Calculated properties

ordered Hf0.5Ti0.5S2 [#10]
functional: GGA-PBE
remark: doubtful: it includes the strain energy of another functional's geometry
enthalpy of mixing ΔH_mix from the P-3m1 end members HfS2 and TiS2: 16.29 meV atom⁻¹